First-principles data

Compound & System & Functional & Remark & C_Q (e²qQ/h) of ⁶⁷Zn [MHz] \\
\hline
InGaZnO$_{4}$ in a low-density amorphous state at 5.53 g/cm³ & Zn atom (bonded to 4 O; 3.63 Å from the defect) at an O vacancy holding one H (charge -1; as H on metal; the missing O was bonded to 1 Ga and 2 Zn; nearest metals Ga at 1.6 Å, Zn at 2.4 Å, Zn at 2.8 Å, Zn at 3.3 Å and Ga at 3.3 Å) & HSE06 on r2SCAN geometries & such values missed their lab check; a learned potential made the glass; metals trap two of the electrons, and in HSE06 such forms are almost never as stable as charge +1 & 23.9 \\